Computed values

When a free-standing 2D crystal of ordered MoS0.5SeTe0.5 (space group Cm, no. 8) (2-layer-thick film) is calculated with HSE06+D3 (remark: doubtful), the ionisation energy is 5.8 eV.

When a neutral H interstitial defect (H_{i}) in Co3LuB2 (space group P6/mmm, no. 191) (36 atoms per supercell, pure elements as reference) is calculated with PET-OMat-S (machine-learned potential), the E_form is 0.1 eV.

When the ordered Ba0.5Sr0.5ZnSn (11-20) surface (space group P-3m1, no. 164) (thickness t = 9.2 Å) is calculated with r2SCAN+SOC (remark: doubtful: the gap is so narrow that the bands may be crossed or inverted), the calculated VBM–CBM gap is 0.1 eV.

When a free-standing 2D crystal of ordered WS1.5Te0.5 (space group Cm, no. 8) (layer count 1) is calculated with LDA (remark: doubtful), the CBM depth below vacuum is 4.5 eV.

When a neutral missing Al atom (v_{Al}) in AlZnY2 (space group Fm-3m, no. 225) (supercell size: 32 atoms) is calculated with HSE06, the electronic density of states near the Fermi level (within about 0.4 eV) is 0.598 states/eV per atom.

When a neutral Ru-on-Ti antisite defect (Ru_{Ti}) in RuMnTiSi (space group F-43m, no. 216) (32 atoms per supercell, pure elements as reference) is calculated with r2SCAN+rVV10, the E_form is 2.0 eV.

When a free-standing 2D crystal of PtLaI (space group P-3m1, no. 164) (2-layer-thick film) is calculated with mBEEF, the CBM depth below vacuum is 4.2 eV.

We ran HSE06+D3(BJ) on a free-standing 2D crystal of Nb2PdS4Se2 (space group C2/m, no. 12) (layer count 1) (remark: doubtful: it includes the strain energy of another functional's geometry) and found that its enthalpy of formation is -0.8 eV/atom.

We ran mBEEF on ZnPt4Sc5 (space group P4/mmm, no. 123) (remark: doubtful: it includes the strain energy of another functional's geometry) and found that its enthalpy of formation is -1.2 eV/atom.

When the InCuAgHf (110) surface (space group F-43m, no. 216) (thickness t = 11.5 Å) is calculated with optB88-vdW (remark: doubtful), the electronic density of states near the Fermi level (within about 0.2 eV) is 0.514 states/eV per atom.

We ran PBEsol on the (100) surface of Rb2MgCl2Br2 (space group I4/mmm) (7.5 Å film) and found that its surface energy is 0.2 J/m^2.

We ran HSE06 on Ni replacing Ru (Ni_{Ru}) in Pt3Ru3MoTa (space group P-6m2, no. 187) (substitution level 1/9) (remark: doubtful: it includes the strain energy of another functional's geometry) and found that its energy of substitution is 0.3 eV.

We ran LDA on the V3C (110) surface (space group Cmcm, no. 63) (thickness t = 8.4 Å) and found that its electronic density of states near the Fermi level (within about 0.2 eV) is 0.823 states/eV per atom.

When the ordered InP0.4As0.2Sb0.4 (100) surface (space group Imm2, no. 44) (thickness t = 6.5 Å) is calculated with PBEsol, the CBM depth below vacuum is 4.6 eV.

When a substitutional Y impurity (Y_{Pt}) in Pt (space group I4/mmm, no. 139) (substitution level 1/36) is calculated with MS-PBEl (remark: doubtful: it includes the strain energy of another functional's geometry), the energy of substitution is -3.2 eV.

We ran r2SCAN on a (110)-cut slab of GaZn2Au (t ≈ 7 Å, outermost Au atoms replaced with Ag) and found that its electronic density of states near the Fermi level (within about 0.2 eV) is 0.286 states/eV per atom.

When Cu3Ir (space group P63/mmc, no. 194) is calculated with HSE06 (remark: doubtful: it includes the strain energy of another functional's geometry), the enthalpy of formation is 0.2 eV/atom.

When the Pd2LaBaSb2 (11-20) surface (space group P-3m1, no. 164) (thickness t = 4.6 Å) is calculated with r2SCAN, the average nearest-neighbor distance is 2.769 Å, the geometric slab thickness excluding atomic radii is 2.978 Å and the min. internuclear distance is 2.629 Å.

We ran r2SCAN on the NbZr3C2N2 (11-20) surface (space group R-3m, no. 166) (thickness t = 8.1 Å) and found that its electronic density of states near the Fermi level (within about 0.2 eV) is 0.367 states/eV per atom.

When a neutral Sr vacancy in SrPdSb (space group I41md) (30-atom cell) is calculated with HSE03, the electronic density of states near the Fermi level (within about 0.4 eV) is 0.447 states/eV per atom.

When the (110) surface of Ta2WCu (space group P4/mmm) (4.6 Å film) is calculated with HSE06, the electron work function is 4.6 eV.

When a sheet of Sn4GeS4Se6 (space group Cm) (1 layer) is calculated with rVV10, the CBM depth below vacuum is 5.7 eV.

When Fe3HoBC (space group P63/mmc, no. 194) is calculated with r2SCAN, the magnetization M is 1.3 μB/atom.

When a neutral missing N atom (v_{N}) (next to 4 In, 1 Sc and 1 Y) in In2ScYN4 (space group I4/mmm, no. 139) (32 atoms per supercell, pure elements as reference) is calculated with r2SCAN+D3(BJ)-ATM, the E_form is 2.2 eV.